Computed values

Crystal & Case & Method & Remark & Result \\
\hline
clean GaAs (111)A substrate with the (2×2) surface structure & reaction Ga(CH3)3(g) → Ga(CH3)2* + CH3* (dissociative adsorption; Ga(CH3)2 goes to the As atom and CH3 to the Ga atom) at two bonded surface atoms (bare Ga and bare As), 1.66 nm² cell & r2SCAN+rVV10 & - & ZPE contribution to the surface reaction barrier E_a, referenced to the adsorbed reactant 0.03 eV; zero-point vibrational energy (ZPVE) correction to the TS energy, relative to the separated reactants 0.07 eV; ZPE(adsorbed state before reaction) − ZPE(separated reactants) 0.04 eV; zero-point vibrational energy (ZPVE) correction to the reaction energy of the product relative to the separated reactants 0.06 eV \\
bare monoclinic ZrO2(-111) & reaction ZnEt* → Zn* + Et* (further dissociation; following ZnEt2 → ZnEt* + Et*; the grafted Zn is bonded to one O of the surface), 1.33 nm² cell & r2SCAN+rVV10 & the saddle may be that of another motion & ΔZPE‡ -0.04 eV \\
hydroxylated anatase TiO2(001), with 4.7 terminal OH per nm² & etch step *Ti + *OH + HI(g) → *Ti-I + H2O(g) (HI turning OH into H2O), 1.28 nm² cell & r2SCAN+rVV10 & the saddle covers only a later part of the step; the saddle may be that of another motion & ZPE correction to E_a, referenced to the start of the path 0.02 eV; ZPE correction to E_TS (referenced to separated reactants) 0.10 eV \\
clean RuAl(110) & etch step CH3F(g) → CH (on 2 Al and 2 Ru) + F (on 1 Al) + 2 H (each on 1 Al and 2 Ru) (CH3F breaking its C-F bond), 1.00 nm² cell & r2SCAN+rVV10 & other bonds change too; r2SCAN+rVV10's magnetism here may be an artefact; the saddle may be that of another motion & zero-point energy contribution to the activation energy from the adsorbed state -0.17 eV; ZPE correction to E_TS (referenced to separated reactants) -0.14 eV \\
bare GaN(10-10) & reaction NH3(g) → NH2* + H* (dissociative adsorption; NH2 goes to the In atom and H to the N atom) at two bonded surface atoms (bare In and bare N), 1.32 nm² cell & r2SCAN+rVV10 & - & ZPE contribution to the surface reaction barrier E_a, referenced to the adsorbed reactant -0.13 eV; zero-point vibrational energy (ZPVE) correction to the TS energy, relative to the separated reactants -0.03 eV; ZPE(adsorbed state before reaction) − ZPE(separated reactants) 0.10 eV; zero-point vibrational energy (ZPVE) correction to the reaction energy of the product relative to the separated reactants 0.06 eV \\
bare InP(110) & etch step *InCl + HCl(g) → *InCl-Cl + H (on 1 P), where Cl is shared with In (HCl splitting its H-Cl bond; once the site has reacted with 1 HCl), 1.47 nm² cell & r2SCAN+rVV10 & the saddle covers only a later part of the step & ZPE correction to E_a, referenced to the start of the path 0.00 eV; ZPE correction to E_TS (referenced to separated reactants) 0.06 eV \\
chlorinated m-HfO2(-111) with 9.2 Cl/nm² & ligand transfer Cl* + H(Me2amd) → Me2amd* + HCl (Me2amd = N,N'-dimethylacetamidinate), which hands Me2amd to a top Hf atom (originally bonded to 4 O and 3 Cl), 1.31 nm² cell & r2SCAN+rVV10 & includes the strain of a crowded layer; the saddle may be that of another motion & zero-point energy contribution to the activation energy from the adsorbed state -0.10 eV; ZPE correction to E_TS (referenced to separated reactants) -0.06 eV \\
dehydroxylated α-quartz SiO2(0001) with siloxane bridges & etch step (*O)2SiF2 + HF(g) → (*O)SiF3 + *OH (HF breaking the Si-O back bond; once the site has reacted with 2 HF), 1.44 nm² cell & r2SCAN+rVV10 & - & zero-point contribution to the activation barrier measured from the adsorbed reactant -0.05 eV; zero-point vibrational energy (ZPVE) contribution to the transition state energy relative to isolated reactants 0.01 eV; ΔE_ZPE of adsorption into the pre-reaction state 0.06 eV; change in zero-point energy from the separated reactants to the product 0.09 eV \\
five-coordinate site of ScF3(100) & ligand transfer F* + Ga(CH3)3 → CH3* + GaF(CH3)2, which hands CH3 to a top Sc atom (originally bonded to 5 F), 1.62 nm² cell & r2SCAN+rVV10 & - & zero-point energy contribution to the activation energy from the adsorbed state -0.05 eV; ZPE correction to E_TS (referenced to separated reactants) -0.02 eV; ZPE correction to E_ads before reaction 0.03 eV; ΔZPE of reaction (separated reactants → separated products) -0.04 eV \\
β-Si3N4(0001) surface with 6.0 F atoms and 6.0 NH groups per nm² & etch step (*N)2(*NH)SiF + CF4(g) → (*N)2SiF2 + *NH(CF3) (CF4 breaking the Si-N back bond (to *NH)), 1.50 nm² cell & r2SCAN+rVV10 & a structure isn't fully relaxed & zero-point contribution to the activation barrier measured from the adsorbed reactant -0.03 eV; zero-point vibrational energy (ZPVE) contribution to the transition state energy relative to isolated reactants -0.01 eV \\
LiF(100) & ligand transfer F* + Al(CH3)2(OCH3) → OCH3* + AlF(CH3)2, which hands OCH3 to a top Li atom (originally bonded to 5 F), 1.18 nm² cell & r2SCAN+rVV10 & - & zero-point energy contribution to the activation energy from the adsorbed state -0.02 eV; ZPE correction to E_TS (referenced to separated reactants) -0.01 eV; ZPE correction to E_ads before reaction 0.01 eV; ΔZPE of reaction (separated reactants → separated products) 0.00 eV \\
β-ZrF4(-111) & ligand transfer F* + SiCl3(CH3) → Cl* + SiFCl2(CH3), which hands Cl to a top Zr atom (originally bonded to 6 F), 1.80 nm² cell & r2SCAN+rVV10 & - & zero-point energy contribution to the activation energy from the adsorbed state 0.00 eV; ZPE correction to E_TS (referenced to separated reactants) 0.03 eV; ZPE correction to E_ads before reaction 0.03 eV; ΔZPE of reaction (separated reactants → separated products) 0.01 eV \\
Ir(111) clean surface & reaction MoCl5 → MoCl4* + Cl* (dissociative adsorption), 1.02 nm² cell & r2SCAN+rVV10 & - & ZPE contribution to the surface reaction barrier E_a, referenced to the adsorbed reactant -0.01 eV; zero-point vibrational energy (ZPVE) correction to the TS energy, relative to the separated reactants 0.02 eV; ZPE(adsorbed state before reaction) − ZPE(separated reactants) 0.03 eV; zero-point vibrational energy (ZPVE) correction to the reaction energy of the product relative to the separated reactants 0.02 eV \\
(0001) surface of InN, hydrogen-terminated away from the reaction site & reaction GaCH3(g) + NH2* → NH(GaH(CH3))* (insertion in a surface bond) at a surface In atom, H on three top atoms in four, a neighbouring In bears H, 1.30 nm² cell & r2SCAN+rVV10 & its electronic state is in doubt; the path was followed in a higher electronic state; the surface has already gained unpaired spins; the surface rearranged as it relaxed & ZPE contribution to the surface reaction barrier E_a, referenced to the adsorbed reactant -0.23 eV; ZPE(adsorbed state before reaction) − ZPE(separated reactants) 0.13 eV \\
unpassivated, adsorbate-free Ge(001) surface, 2×1 & reaction SbH3(g) → SbH2* + H* (dissociative adsorption; SbH2 goes to the Ge atom and H to the Sn atom) at neighbouring atoms of two dimers in one row (bare Ge and bare Sn), 2.56 nm² cell & r2SCAN+rVV10 & - & ZPE contribution to the surface reaction barrier E_a, referenced to the adsorbed reactant -0.08 eV; zero-point vibrational energy (ZPVE) correction to the TS energy, relative to the separated reactants -0.04 eV; ZPE(adsorbed state before reaction) − ZPE(separated reactants) 0.04 eV; zero-point vibrational energy (ZPVE) correction to the reaction energy of the product relative to the separated reactants 0.03 eV \\
NiCl2(10-14) & ligand transfer Cl* + SiI(CH3)3 → I* + SiCl(CH3)3, which hands I to a top Ni atom (originally bonded to 5 Cl), 1.44 nm² cell & r2SCAN+rVV10 & - & zero-point energy contribution to the activation energy from the adsorbed state -0.01 eV; ZPE correction to E_TS (referenced to separated reactants) -0.01 eV; ZPE correction to E_ads before reaction 0 eV; ΔZPE of reaction (separated reactants → separated products) 0.00 eV \\
hydroxylated wurtzite-structure ZnO(10-10) slab with 3.0 on-top OH, 3.0 bridging OH and 3.0 H2O per nm² & reaction O-H* + Ta(NMe2)5 → O-Ta(NMe2)4* + HNMe2 (first ligand exchange), 1.34 nm² cell & r2SCAN+rVV10 & crowded by its periodic images & ZPE contribution to the surface reaction barrier E_a, referenced to the adsorbed reactant -0.08 eV; zero-point vibrational energy (ZPVE) correction to the TS energy, relative to the separated reactants -0.10 eV \\
pristine (1-102) facet of α-Al2O3 & etch step *AlF2 + HF(g) → *AlF2-F + H (on 1 O), where F is shared with Al (HF splitting its H-F bond; once the site has reacted with 2 HF), 1.22 nm² cell & r2SCAN+rVV10 & the saddle covers only a later part of the step & zero-point correction to the activation barrier (from the start of the path) 0.00 eV; zero-point vibrational energy (ZPVE) contribution to the transition state energy relative to isolated reactants 0.12 eV \\
α-AlF3 (01-12) surface with one additional AlF3 unit on it & ligand transfer F* + Si(CH3)3(NMe2) → NMe2* + SiF(CH3)3, which hands NMe2 to the added Al atom (originally bonded to 5 F), 1.92 nm² cell & r2SCAN+rVV10 & - & zero-point energy contribution to the activation energy from the adsorbed state -0.03 eV; ZPE correction to E_TS (referenced to separated reactants) -0.04 eV; ZPE correction to E_ads before reaction -0.02 eV \\
bare InAs(110) & reaction H2O(g) → OH* + H* (dissociative adsorption; OH goes to the In atom and H to the As atom) at two bonded surface atoms (bare In and bare As), 1.57 nm² cell & r2SCAN+rVV10 & - & ZPE contribution to the surface reaction barrier E_a, referenced to the adsorbed reactant -0.18 eV; zero-point vibrational energy (ZPVE) correction to the TS energy, relative to the separated reactants -0.09 eV; ZPE(adsorbed state before reaction) − ZPE(separated reactants) 0.09 eV; zero-point vibrational energy (ZPVE) correction to the reaction energy of the product relative to the separated reactants -0.04 eV \\
clean bixbyite-type In2O3(111) & etch step *InF2 + HF(g) → *InF2-F + H (on 1 O), where F is shared with In and In (HF splitting its H-F bond; once the site has reacted with 2 HF), 1.78 nm² cell & r2SCAN+rVV10 & - & zero-point contribution to the activation barrier measured from the adsorbed reactant 0.06 eV; zero-point vibrational energy (ZPVE) contribution to the transition state energy relative to isolated reactants 0.10 eV; ΔE_ZPE of adsorption into the pre-reaction state 0.04 eV; change in zero-point energy from the separated reactants to the product 0.10 eV \\
hydroxylated hexagonal La2O3(0001) (10.0 OH nm⁻²) & reaction O-H* + AlEt3 → O-AlEt2* + C2H6 (first ligand exchange), 1.20 nm² cell & r2SCAN+rVV10 & - & ZPE contribution to the surface reaction barrier E_a, referenced to the adsorbed reactant -0.06 eV; zero-point vibrational energy (ZPVE) correction to the TS energy, relative to the separated reactants -0.04 eV; ZPE(adsorbed state before reaction) − ZPE(separated reactants) 0.02 eV; ΔZPE of reaction (separated reactants → separated products) 0.05 eV \\
clean AlN(10-10) surface & etch step SF6(g) → 3 F (each on 1 Al) + SF3 (on 1 N) (SF6 breaking its S-F bond), 0.93 nm² cell & r2SCAN+rVV10 & - & zero-point contribution to the activation barrier measured from the adsorbed reactant -0.10 eV; zero-point vibrational energy (ZPVE) contribution to the transition state energy relative to isolated reactants -0.09 eV; ΔE_ZPE of adsorption into the pre-reaction state 0 eV; change in zero-point energy from the separated reactants to the product -0.12 eV \\
otherwise H-covered 3C-SiC(001)-2×1 & reaction SiHCl3(g) → SiHCl2* + Cl* (dissociative adsorption) at the two atoms of one dimer (bare Si and bare Si), 1.52 nm² cell & r2SCAN+rVV10 & - & ZPE contribution to the surface reaction barrier E_a, referenced to the adsorbed reactant -0.01 eV; zero-point vibrational energy (ZPVE) correction to the TS energy, relative to the separated reactants 0.01 eV; ZPE(adsorbed state before reaction) − ZPE(separated reactants) 0.02 eV; zero-point vibrational energy (ZPVE) correction to the reaction energy of the product relative to the separated reactants 0.06 eV \\